Calculated properties

At the MACE-MPA-0 (machine-learned potential) level, ordered Sc0.5In0.5N (R-3m) (+1% biaxial strain in the (10-10) plane) (remark: without LO-TO splitting) shows a top optical phonon of 488 cm⁻¹.

According to DFT (PBEsol), WMoO6 (P4cc) (-1.6% biaxial strain in the (001) plane) (remark: without LO-TO splitting) has a top optical phonon of 1037 cm⁻¹.

At the DFT (PBEsol) level, Ga2AlAs3 (I-4m2) (remark: without LO-TO splitting) shows a top optical phonon of 373 cm⁻¹.

According to SevenNet-l3i5 (machine-learned potential), ThPd2Si2 (I4/mmm) (remark: without LO-TO splitting) has a top optical phonon of 400 cm⁻¹.

According to PET-OMat-S (machine-learned potential), Ti2W2CN (I-4m2) (remark: without LO-TO splitting) has a top optical phonon of 771 cm⁻¹.

According to GFN1-xTB (tight binding), ordered Sn0.2Si0.8C (R3m) (remark: without LO-TO splitting) has a top optical phonon of 876 cm⁻¹.

At the DFT (LDA) level, MgZnO2 (P3m1) (remark: doubtful; without LO-TO splitting) shows a top optical phonon of 555 cm⁻¹.

At the PET-OMat-S (machine-learned potential) level, CsCu2I3 (Cmcm) (remark: without LO-TO splitting) shows a top optical phonon of 143 cm⁻¹.